Computed values

| Compound | Space group | Case | Method | Remark | Isotropic hyperfine coupling constant of ¹⁷⁷Hf [MHz] | Axial part (A∥ − A_iso)/2 of the ¹⁷⁷Hf hyperfine tensor [MHz] |
|---|---|---|---|---|---|---|
| monoclinic HfO2 | P21/c | Al on Hf's site next to interstitial Li, charge +1, spin 1/2, about C1 symmetry, nucleus: Hf with 7 O at 2.06 to 2.21 Å, 3.19 Å from the atom with the most spin | r²SCAN on HSE06 geometries | the isotropic part lacks core polarization | -8.73 | -0.42 |
| HfZrO4 | Pc | Y on Hf's site next to Y on Zr's site, polar orthorhombic phase, Hf and Zr in alternate (001) planes, charge -1, spin 1/2, about C1 symmetry, nucleus: Hf with 7 O at 2.05 to 2.21 Å, 2.16 Å from the atom with the most spin | hybrid DFT (HSE06) | this charge is never the stable one; the isotropic part lacks core polarization | -20.8 | 0.67 |
| tetragonal HfSiO4 | I41/amd | silicon-site phosphorus complexed with oxygen-site nitrogen, charge +1, spin 1/2, about Cs symmetry, nucleus: Hf with 7 O at 2.07 to 2.29 Å and 1 N at 2.24 Å, 2.24 Å from the atom with the most spin | hybrid DFT (HSE06) | the isotropic part lacks core polarization | -18.6 | -1.13 |